Calculations on the elementary step Si(CH3)2(OH)* + * → Si(CH3)(OH)* + CH3* on Ru(0001) with r2SCAN+rVV10//rev-vdW-DF2 (remark: not checked against measurements) yield a reaction energy (each species adsorbed separately) of -0.43 eV.